| Formula | Symmetry | Case | Theory | Remark | Formation energy at the VBM for charge state +1 [eV] | Formation energy at the VBM for charge state 0 [eV] | Formation energy at the VBM for charge state -1 [eV] | Formation energy ΔE_f with the Fermi level at the center of the bandgap [eV] |
|---|---|---|---|---|---|---|---|---|
| Al4Sb3As | P-43m | O on As's site, an ordered alloy, in the growth that favours it most, with chemical potentials relative to the elements of -5.61 eV for O and -1.22 eV for As | r²SCAN+rVV10 with HSE06 band edges | not checked against measurements | 2.63 | 3.43 | 4.21 | 3.35 |